First-principles data

ordered W$_{0.5}$Mo$_{0.5}$, (001) film, approx. thickness: 13 Å, orientation: {110} (parent cubic basis) | PBEsol+SOC (remark: doubtful: the average over energy may be far from the value at the Fermi level itself, and can even change the other way) | density of states within about 0.2 eV of the Fermi level: 0.683 states/eV per atom
CeAl$_{2}$ (Fd-3m, cubic), neutral Va$_{\mathrm{Al}}$ defect, supercell of 24 atoms, under aluminum-rich conditions | PBEsol | defect formation energy: 2.1 eV